Computed values

With DFT (PBEsol), we obtain for HfNb3Sn2 [Amm2] (remark: doubtful: it relaxed to a cell whose proportions differ from the given one's by over 8%) a bulk modulus B of 153 GPa. Calculations on Ga3InNAs3 [Pmm2, No. 25] with DFT (PBEsol) yield a bulk modulus B of 79 GPa. Calculations on NbW5V2 [I4/mmm, No. 139] with PET-OMAD-S (machine-learned potential) yield a bulk modulus B of 247 GPa. With DFT (PBEsol), we obtain for TlSrBr3 [R3c, No. 161] a bulk modulus B of 20 GPa. With PET-MAD-S 1.6 (machine-learned potential), we obtain for TaRh2Al [P4/mmm, No. 123] a bulk modulus B of 204 GPa. Calculations on TiNbCuAl3 [R3m, No. 160] with DFT (PBEsol) yield a bulk modulus B of 145 GPa. With PET-OMat-S (machine-learned potential), we obtain for TaW5Nb2 [I4/mmm, No. 139] a bulk modulus B of 248 GPa. Calculations on rocksaline MgMoN2 (at 12 GPa) with r2SCAN meta-GGA yield a bulk modulus B of 317 GPa. Calculations on NaAu2Cl3 [I4/mmm, No. 139] with HSE06 hybrid DFT (remark: doubtful: it relaxed to a cell whose proportions differ from the given one's by over 8%) yield a bulk modulus B of 14 GPa. Calculations on La2AlPb [Amm2] with MACE-MPA-0 (machine-learned potential) yield a bulk modulus B of 48 GPa. Calculations on Mg3Zn5S5Se3 [P3m1, No. 156] with DFT (PBEsol) yield a bulk modulus B of 65 GPa. Calculations on Tl6AsPO8 [P3] with DFT (PBEsol) yield a bulk modulus B of 10 GPa.